Simulation summary

formula; symmetry; method; remark; result
lithium niobium sulfide LiNb2S4; P-3m1, no. 164; DFT (r2SCAN); -; "elongation of the equilibrium morphology 1; flatness of the crystal's equilibrium form 18.404; dominant facet family's share of the equilibrium crystal shape (ECS) area 89 %"
Ti5C3As2; R-3m, no. 166; DFT (r2SCAN); -; "elongation of the equilibrium morphology 1.22; flatness of the crystal's equilibrium form 1; dominant facet family's share of the equilibrium crystal shape (ECS) area 53 %; weighted surface energy γ̄ (Wulff shape) 1.609 J m-2; 5 nm particle formation energy -0.841 eV per atom; ECS sphericity 0.90"
Y3Zr2N4; P-3m1; DFT (r2SCAN); -; "elongation of the equilibrium morphology 1; flatness of the crystal's equilibrium form 1.21; dominant facet family's share of the equilibrium crystal shape (ECS) area 67 %; weighted surface energy γ̄ (Wulff shape) 1.23 J m-2; 5 nm particle formation energy -1.562 eV per atom; ECS sphericity 0.85"
scandium titanium nitride ScTiN2; R-3m, no. 166; DFT (r2SCAN); -; "elongation of the equilibrium morphology 1.01; flatness of the crystal's equilibrium form 1; dominant facet family's share of the equilibrium crystal shape (ECS) area 100 %; weighted surface energy γ̄ (Wulff shape) 1.41 J m-2; 5 nm particle formation energy -1.931 eV per atom; ECS sphericity 0.81"
calcium iron oxide Ca3Fe2O7; Cmc2_1, no. 36; DFT (r2SCAN); -; "elongation of the equilibrium morphology 1.04; flatness of the crystal's equilibrium form 1.02; dominant facet family's share of the equilibrium crystal shape (ECS) area 25 %; weighted surface energy γ̄ (Wulff shape) 0.973 J m-2; 5 nm particle formation energy -2.343 eV per atom; ECS sphericity 0.90"
intermetallic CoPd2; Immm, no. 71; DFT (r2SCAN); -; "elongation of the equilibrium morphology 1.01; flatness of the crystal's equilibrium form 1.07; weighted surface energy γ̄ (Wulff shape) 1.62 J m-2; 5 nm particle formation energy 0.190 eV per atom; ECS sphericity 0.92"
intermetallic Mn2Au5; C2/m, no. 12; DFT (r2SCAN); -; "elongation of the equilibrium morphology 1.02; flatness of the crystal's equilibrium form 1.01; weighted surface energy γ̄ (Wulff shape) 1.139 J m-2; 5 nm particle formation energy -0.102 eV per atom; ECS sphericity 0.93"
Sc2GaTe; P63/mmc; r2SCAN+rVV10; with most of the surface rearranged; "elongation of the equilibrium morphology 1.94; flatness of the crystal's equilibrium form 1; dominant facet family's share of the equilibrium crystal shape (ECS) area 49 %; weighted surface energy γ̄ (Wulff shape) 0.70 J m-2; 5 nm particle formation energy -0.719 eV per atom; ECS sphericity 0.89"
yttrium titanium nitride YTi4N5; I4/m, no. 87; DFT (r2SCAN); -; "elongation of the equilibrium morphology 1; flatness of the crystal's equilibrium form 1.13; dominant facet family's share of the equilibrium crystal shape (ECS) area 64 %; weighted surface energy γ̄ (Wulff shape) 1.152 J m-2; 5 nm particle formation energy -1.686 eV per atom; ECS sphericity 0.80"
Sc4GeS2; Cmcm, no. 63; DFT (r2SCAN); -; "elongation of the equilibrium morphology 1.1; flatness of the crystal's equilibrium form 1.03; dominant facet family's share of the equilibrium crystal shape (ECS) area 49 %; weighted surface energy γ̄ (Wulff shape) 1.02 J m-2; 5 nm particle formation energy -1.373 eV per atom; ECS sphericity 0.91"
intermetallic HfPtGa; P-62c, no. 190; DFT (r2SCAN); -; "elongation of the equilibrium morphology 1; flatness of the crystal's equilibrium form 1.17; dominant facet family's share of the equilibrium crystal shape (ECS) area 46.5 %; weighted surface energy γ̄ (Wulff shape) 1.87 J m-2; 5 nm particle formation energy -0.793 eV per atom; ECS sphericity 0.96"
titanium telluride TiTe3; P2_1/m, no. 11; r2SCAN+D4; -; "elongation of the equilibrium morphology 2.4; flatness of the crystal's equilibrium form 1.14; dominant facet family's share of the equilibrium crystal shape (ECS) area 31 %; weighted surface energy γ̄ (Wulff shape) 0.24 J m-2; 5 nm particle formation energy -0.520 eV per atom; ECS sphericity 0.83"